We ran DD-RSH-CAM on gold replacing gallium in cubic GaSb and found that its d_min(Au–Sb), q = 0 is 2.62 angstrom, its off-center displacement of Au (charge state 0) is 0.01 angstrom, its d_min(Au–Sb), q = -1 is 2.62 angstrom, its off-center displacement of Au (charge state -1) is 0.01 angstrom, its d_min(Au–Sb), q = -2 is 2.62 angstrom and its off-center displacement of Au (charge state -2) is 0.01 angstrom.